Computed values

Q: What does r2SCAN give for Ag substituting for Pt in NbPtSi in Pnma (1 in 8)?
A: The density of states within about 0.4 eV of the Fermi level is 0.498 states/eV per atom.

Task: estimate the r2SCAN result for the neutral titanium vacancy (V_Ti) in triclinic C6 Ta3 Ti2 W1 in P-1, No. 2 (supercell of 24 atoms).
Answer: density of states within about 0.4 eV of the Fermi level 0.266 states/eV per atom